Relaxed structures from a DFT study of Si on Hf's site next to Sr on Hf's site in HfO2 (Pca21)

They can include metastable forms, forms that only their symmetry keeps from distorting, and reference structures, such as a clean host or a free molecule. Many lattices were held, and may come from another functional. Learned potentials proposed many of the starting structures, and made any amorphous part.

A supercell with the defect (30 Hf, 64 O, 1 Si and 1 Sr atoms, charge -2), relaxed in r2SCAN:
96
Lattice="10.4922 0 0 0 5.0301 10.1176 5.2461 -10.0602 0" pbc="T T T"
Hf 5.402 -8.846 0.045
Hf 8.052 -6.206 0.025
Hf 2.786 -1.166 0.049
Hf 8.04 -1.203 0.001
O 11.872 -5.229 1.215
O 3.976 -4.843 1.189
O 6.643 -0.191 1.228
O 1.376 -0.131 1.234
O 6.617 -5.2 1.252
O 9.262 -4.81 1.259
O 4.04 0.207 1.256
O 9.243 0.221 1.262
O 11.182 -7.895 1.815
O 8.567 -7.175 1.792
O 13.772 -7.177 1.827
O 5.921 -2.833 1.777
O 11.173 -2.813 1.784
O 8.549 -2.171 1.799
O 5.859 -7.847 1.925
O 3.296 -2.091 1.874
Hf 10.33 -6.172 2.506
Hf 7.667 -3.857 2.513
Hf 12.913 -3.839 2.537
Hf 10.321 -1.144 2.549
Hf 2.415 1.208 2.548
Hf 7.675 1.161 2.488
Hf 4.927 -6.057 2.592
Hf 5.055 -1.154 2.563
O 11.621 -5.08 3.646
O 4.073 -4.362 3.576
O 1.311 -0.29 3.709
O 8.935 0.078 3.712
O 6.471 -5.247 3.81
O 9.051 -4.812 3.781
O 6.418 -0.073 3.772
O 3.841 0.267 3.782
O 7.301 -7.812 4.279
O 7.132 -2.842 4.294
O 9.8 -2.183 4.343
O 9.874 -7.138 4.35
O 14.566 -6.643 4.447
O 12.442 -2.865 4.39
O 4.609 -1.997 4.473
O 7.183 2.217 4.576
Hf 8.072 -6.18 5.046
Hf 10.689 -3.875 5.007
Hf 5.389 -3.839 5.048
Hf 2.752 -1.116 5.034
Sr 10.502 1.364 5.042
Hf 8.017 -1.191 5.059
Hf 5.352 1.182 5.074
Si 13.213 -6.633 5.404
O 12.148 -5.476 6.086
O 6.699 -5.21 6.331
O 9.39 -4.906 6.318
O 6.575 -0.252 6.299
O 3.973 0.215 6.314
O 14.594 -4.769 6.388
O 11.887 -0.281 6.387
O 9.122 0.052 6.413
O 8.62 -2.287 6.825
O 8.579 2.783 6.825
O 11.226 -3.004 6.876
O 5.982 -2.861 6.936
O 3.316 -2.167 6.914
O 3.337 2.833 6.874
O 5.932 2.079 6.958
O 0.739 2.221 7.165
Hf 13.007 -3.919 7.509
Hf 10.339 -1.222 7.55
Hf 15.6 -6.134 7.63
Hf 7.707 -3.876 7.613
Hf 5.033 -1.188 7.554
Hf 7.674 1.039 7.598
Hf 2.411 1.147 7.593
Hf 5.06 3.777 7.602
O 11.731 -5.254 8.756
O 6.479 -0.241 8.84
O 3.852 0.192 8.828
O 6.464 -5.216 8.877
O 9.094 -4.864 8.854
O 14.328 -4.834 8.881
O 11.706 -0.222 8.857
O 9.112 0.171 8.875
O 12.428 -2.906 9.397
O 9.792 -2.193 9.383
O 4.549 -2.145 9.417
O 7.179 2.13 9.399
O 4.55 2.871 9.428
O 9.78 2.889 9.423
O 7.181 -2.881 9.456
O 1.984 2.121 9.514
Hf 10.675 -3.881 10.077
Hf 13.26 -1.179 10.086
Hf 5.415 1.154 10.099
Hf 10.675 1.182 10.102

A supercell with the defect (30 Hf, 64 O, 1 Si and 1 Sr atoms, charge -2), relaxed in HSE06:
96
Lattice="10.4922 0 0 0 5.0301 10.1176 5.2461 -10.0602 0" pbc="T T T"
Hf 8.051 -6.207 0.032
Hf 8.042 -1.21 0.005
Hf 5.401 -8.838 0.058
Hf 2.784 -1.167 0.058
O 11.887 -5.216 1.219
O 3.992 -4.858 1.193
O 6.659 -0.179 1.224
O 1.391 -0.116 1.237
O 6.635 -5.185 1.253
O 9.275 -4.821 1.265
O 4.056 0.195 1.255
O 9.256 0.211 1.27
O 11.194 -7.883 1.799
O 8.576 -7.186 1.778
O 13.781 -7.189 1.821
O 5.926 -2.823 1.77
O 11.18 -2.799 1.774
O 8.556 -2.179 1.788
O 5.868 -7.834 1.906
O 3.302 -2.1 1.865
Hf 10.33 -6.176 2.51
Hf 7.668 -3.851 2.521
Hf 12.911 -3.833 2.549
Hf 7.674 1.159 2.491
Hf 4.926 -6.058 2.604
Hf 5.052 -1.157 2.568
Hf 10.323 -1.146 2.558
Hf 2.414 1.216 2.558
O 11.598 -5.061 3.639
O 4.062 -4.372 3.584
O 1.304 -0.282 3.713
O 8.924 0.07 3.719
O 6.459 -5.23 3.814
O 9.036 -4.82 3.785
O 6.403 -0.058 3.767
O 3.828 0.262 3.787
O 7.28 -7.79 4.262
O 9.862 -7.151 4.333
O 7.122 -2.827 4.283
O 9.792 -2.191 4.331
O 14.565 -6.657 4.442
O 12.431 -2.853 4.377
O 4.597 -2.002 4.457
O 7.174 2.226 4.569
Hf 10.685 -3.87 5.012
Hf 2.75 -1.117 5.039
Hf 8.072 -6.181 5.053
Hf 5.386 -3.833 5.05
Hf 8.017 -1.196 5.071
Hf 5.35 1.186 5.079
Sr 10.501 1.355 5.057
Si 13.218 -6.641 5.403
O 12.182 -5.466 6.074
O 6.718 -5.195 6.335
O 9.415 -4.927 6.316
O 6.581 -0.243 6.3
O 3.98 0.206 6.318
O 14.62 -4.772 6.403
O 11.896 -0.277 6.398
O 9.125 0.038 6.426
O 8.634 -2.305 6.808
O 8.586 2.768 6.816
O 11.239 -2.998 6.863
O 5.993 -2.843 6.92
O 3.327 -2.18 6.897
O 5.94 2.089 6.947
O 3.346 2.818 6.859
O 0.754 2.236 7.152
Hf 13.013 -3.922 7.509
Hf 15.605 -6.138 7.642
Hf 7.701 -3.865 7.623
Hf 5.03 -1.191 7.56
Hf 10.343 -1.229 7.558
Hf 7.672 1.039 7.605
Hf 2.409 1.151 7.602
Hf 5.054 3.765 7.614
O 11.717 -5.244 8.75
O 6.466 -0.228 8.842
O 3.838 0.179 8.834
O 6.45 -5.201 8.883
O 9.078 -4.875 8.856
O 14.313 -4.848 8.887
O 11.693 -0.213 8.864
O 9.099 0.162 8.883
O 7.17 -2.866 9.442
O 12.421 -2.896 9.383
O 4.54 -2.157 9.404
O 9.783 -2.206 9.369
O 7.169 2.14 9.39
O 4.537 2.857 9.422
O 9.773 2.877 9.412
O 1.973 2.133 9.505
Hf 10.678 -3.879 10.078
Hf 13.26 -1.184 10.095
Hf 5.415 1.156 10.109
Hf 10.675 1.185 10.113

A supercell with the defect (30 Hf, 64 O, 1 Si and 1 Sr atoms, charge -2), relaxed in PBEsol:
96
Lattice="10.4922 0 0 0 5.0301 10.1176 5.2461 -10.0602 0" pbc="T T T"
Hf 5.407 -8.847 0.038
Hf 8.054 -6.207 0.023
Hf 2.791 -1.168 0.049
O 11.873 -5.23 1.222
O 3.976 -4.84 1.191
O 6.645 -0.191 1.238
O 1.376 -0.135 1.237
O 6.618 -5.201 1.256
O 9.262 -4.808 1.263
O 4.041 0.208 1.262
O 9.243 0.225 1.263
O 11.185 -7.894 1.813
O 8.571 -7.174 1.791
O 13.776 -7.174 1.822
O 5.923 -2.833 1.773
O 11.174 -2.815 1.783
O 8.55 -2.166 1.797
O 5.866 -7.847 1.908
O 3.298 -2.09 1.876
Hf 10.332 -6.169 2.506
Hf 7.667 -3.855 2.509
Hf 12.911 -3.842 2.535
Hf 10.322 -1.14 2.545
Hf 2.415 1.205 2.542
Hf 7.679 1.165 2.49
Hf 4.932 -6.059 2.586
Hf 5.058 -1.153 2.564
O 4.07 -4.368 3.58
O 11.629 -5.087 3.659
O 1.312 -0.289 3.713
O 8.941 0.082 3.716
O 6.477 -5.242 3.811
O 9.056 -4.809 3.784
O 6.424 -0.071 3.782
O 3.844 0.27 3.788
O 7.293 -7.808 4.268
O 9.872 -7.136 4.349
O 7.131 -2.842 4.293
O 9.798 -2.18 4.34
O 14.588 -6.661 4.436
O 12.439 -2.866 4.389
O 4.61 -1.999 4.469
O 7.185 2.224 4.576
Hf 8.071 -6.18 5.042
Hf 10.686 -3.874 5.007
Hf 5.39 -3.844 5.045
Hf 2.756 -1.115 5.031
Sr 10.51 1.353 5.05
Hf 8.018 -1.189 5.055
Hf 5.356 1.186 5.076
Si 13.227 -6.611 5.408
O 12.121 -5.47 6.109
O 6.688 -5.219 6.332
O 9.375 -4.897 6.325
O 6.574 -0.258 6.305
O 3.975 0.214 6.32
O 14.566 -4.799 6.364
O 11.891 -0.282 6.393
O 9.124 0.053 6.416
O 8.615 -2.284 6.823
O 8.584 2.783 6.837
O 11.22 -3.004 6.878
O 5.972 -2.876 6.935
O 3.318 -2.174 6.906
O 3.338 2.834 6.868
O 5.933 2.077 6.958
O 0.74 2.215 7.171
Hf 12.998 -3.921 7.508
Hf 10.307 -6.278 7.596
Hf 15.599 -6.135 7.628
Hf 7.707 -3.882 7.607
Hf 5.033 -1.192 7.552
Hf 10.336 -1.222 7.552
Hf 7.671 1.037 7.597
Hf 2.414 1.145 7.595
O 11.732 -5.256 8.769
O 6.479 -0.244 8.845
O 3.854 0.189 8.832
O 6.469 -5.221 8.881
O 9.097 -4.862 8.86
O 14.333 -4.83 8.876
O 11.707 -0.225 8.863
O 9.114 0.172 8.879
O 7.184 -2.883 9.448
O 12.429 -2.908 9.393
O 9.793 -2.191 9.383
O 4.549 -2.145 9.413
O 7.183 2.127 9.399
O 4.55 2.87 9.422
O 9.783 2.894 9.425
O 1.988 2.116 9.516
Hf 10.678 -3.881 10.079
Hf 13.263 -1.179 10.085
Hf 5.418 1.154 10.096
Hf 10.677 1.183 10.101
Hf 8.042 3.83 10.116

A supercell with the defect (30 Hf, 64 O, 1 Si and 1 Sr atoms, charge -2), relaxed in RPBE:
96
Lattice="10.4922 0 0 0 5.0301 10.1176 5.2461 -10.0602 0" pbc="T T T"
Hf 5.409 -8.853 0.027
Hf 8.056 -6.207 0.016
Hf 2.795 -1.167 0.038
O 6.599 -5.221 1.248
O 11.855 -5.246 1.21
O 3.959 -4.822 1.178
O 9.248 -4.794 1.249
O 1.361 -0.153 1.23
O 6.63 -0.203 1.238
O 9.23 0.238 1.249
O 4.024 0.223 1.254
O 11.167 -7.911 1.842
O 8.557 -7.155 1.817
O 13.76 -7.156 1.833
O 5.917 -2.845 1.785
O 11.16 -2.84 1.809
O 8.537 -2.151 1.82
O 5.85 -7.867 1.944
O 3.287 -2.076 1.895
Hf 10.339 -6.165 2.504
Hf 7.667 -3.861 2.501
Hf 12.916 -3.849 2.523
Hf 10.323 -1.14 2.539
Hf 2.417 1.202 2.538
Hf 7.683 1.171 2.489
Hf 4.933 -6.06 2.572
Hf 5.061 -1.152 2.56
O 4.088 -4.356 3.564
O 11.681 -5.128 3.669
O 1.32 -0.299 3.707
O 8.96 0.097 3.707
O 6.492 -5.269 3.8
O 9.082 -4.797 3.77
O 6.446 -0.088 3.781
O 3.863 0.277 3.775
O 7.322 -7.844 4.307
O 7.149 -2.87 4.317
O 9.892 -7.117 4.379
O 14.592 -6.648 4.444
O 12.46 -2.887 4.412
O 9.817 -2.169 4.366
O 4.631 -1.988 4.497
O 7.204 2.221 4.599
Hf 8.072 -6.182 5.032
Hf 5.388 -3.852 5.042
Hf 10.698 -3.886 4.997
Hf 8.022 -1.186 5.042
Hf 2.755 -1.115 5.025
Sr 10.508 1.372 5.027
Hf 5.363 1.185 5.071
Si 13.23 -6.587 5.413
O 12.076 -5.489 6.121
O 6.662 -5.241 6.32
O 9.348 -4.872 6.315
O 14.516 -4.813 6.324
O 6.567 -0.274 6.298
O 3.964 0.228 6.307
O 11.875 -0.285 6.371
O 9.122 0.074 6.391
O 11.198 -3.017 6.896
O 8.585 -2.256 6.856
O 3.297 -2.156 6.934
O 8.567 2.806 6.854
O 3.316 2.862 6.897
O 5.941 -2.912 6.967
O 5.909 2.055 6.986
O 11.196 2.185 7.194
Hf 12.989 -3.917 7.506
Hf 5.036 -1.191 7.546
Hf 10.333 -1.214 7.537
Hf 10.315 -6.266 7.579
Hf 15.594 -6.137 7.614
Hf 7.71 -3.892 7.597
Hf 7.675 1.039 7.586
Hf 2.413 1.145 7.582
O 11.749 -5.27 8.768
O 9.116 -4.847 8.848
O 6.495 -0.261 8.836
O 11.721 -0.238 8.847
O 3.869 0.204 8.815
O 6.488 -5.243 8.87
O 14.353 -4.812 8.858
O 9.128 0.184 8.861
O 12.445 -2.926 9.418
O 9.811 -2.172 9.405
O 4.569 -2.125 9.438
O 7.204 2.111 9.418
O 4.571 2.892 9.439
O 9.799 2.916 9.45
O 7.203 -2.905 9.473
O 2.006 2.098 9.535
Hf 10.676 -3.881 10.078
Hf 13.264 -1.177 10.072
Hf 5.42 1.155 10.083
Hf 10.676 1.183 10.088
Hf 8.04 3.836 10.113
